First-principles data

- Hf5Si3B (space group P63/mcm): Meep, on r²SCAN wire grid polarizer contrast ratio at 365 nm 33.6 dB, transmission of the wire grid at 365 nm 65 %
- Hf2NiPdGe2 (space group P-4m2): Meep, on r²SCAN with the gap of HSE06 wire grid polarizer contrast ratio at 365 nm 57.2 dB, transmission of the wire grid at 365 nm 56 %
- delafossite RhCuO2 (space group R-3m, rhombohedral): Meep, on r²SCAN+U with the gap of HSE06 wire grid polarizer contrast ratio at 365 nm 9.9 dB, transmission of the wire grid at 365 nm 81 %
- Nb8Li7O24 (space group P1, triclinic): Meep, on r²SCAN with the gap of HSE06 wire grid polarizer contrast ratio at 365 nm 1.3 dB, transmission of the wire grid at 365 nm 93 %
- AlIn7Li4Ge4Sb4 (space group R3m, rhombohedral), gap: HSE06, wavelength: 365, period: 100, width: 30, height: 100: Meep, on r²SCAN+rVV10 with the gap of HSE06 wire grid polarizer contrast ratio at 365 nm 36.1 dB, transmission of the wire grid at 365 nm 70 %
- Al4Mg2Ca3Si4P2 (space group C2/m, monoclinic): Meep, on r²SCAN with the gap of HSE06 (remark: a lower bound) wire grid polarizer contrast ratio at 365 nm 67.6 dB
- Bi3Ga4Sb (space group I-42m, tetragonal): Meep, on r²SCAN wire grid polarizer contrast ratio at 365 nm 52.5 dB, transmission of the wire grid at 365 nm 59 %
- Re3ON (space group P-3m1, trigonal): Meep, on r²SCAN wire grid polarizer contrast ratio at 365 nm 48.8 dB, transmission of the wire grid at 365 nm 59 %
- half-Heusler BiCoHf (space group F-43m, cubic), gap: HSE06, wavelength: 365, period: 100, width: 30, height: 150: an index that was given by hand (remark: with an index that was given by hand) wire grid polarizer contrast ratio at 365 nm 60.7 dB, transmission of the wire grid at 365 nm 58 %, Re(ñ) of the film at 365 nm 3.97, 365 nm k value of the film 2.39
- Sc3Os4Sn (space group Im-3m), gap: HSE06, wavelength: 365, period: 100, width: 30, height: 150: Meep, on r²SCAN wire grid polarizer contrast ratio at 365 nm 57.9 dB, transmission of the wire grid at 365 nm 58 %
- Ru2ZrSn (space group Fm-3m), gap: HSE06, wavelength: 365, period: 100, width: 30, height: 150: an index that was given by hand (remark: a lower bound, with an index that was given by hand) wire grid polarizer contrast ratio at 365 nm 67.6 dB
- SnBi2S4 (space group Pnma, orthorhombic): Meep, on r²SCAN with the gap of HSE06 wire grid polarizer contrast ratio at 365 nm 45.7 dB, transmission of the wire grid at 365 nm 54 %
- NaNi4O8 (space group P63/mmc): Meep, on r²SCAN+U wire grid polarizer contrast ratio at 365 nm 24.7 dB, transmission of the wire grid at 365 nm 65 %
- AlZnY (space group P6_3/mmc, hexagonal): Meep, on r²SCAN wire grid polarizer contrast ratio at 365 nm 30.7 dB, transmission of the wire grid at 365 nm 65 %
- Os2TiHf (space group Fm-3m, cubic): Meep, on r²SCAN wire grid polarizer contrast ratio at 365 nm 39.6 dB, transmission of the wire grid at 365 nm 66 %
- ZnNbSi (space group Cmcm, orthorhombic): Meep, on r²SCAN+D4 wire grid polarizer contrast ratio at 365 nm 40.0 dB, transmission of the wire grid at 365 nm 63 %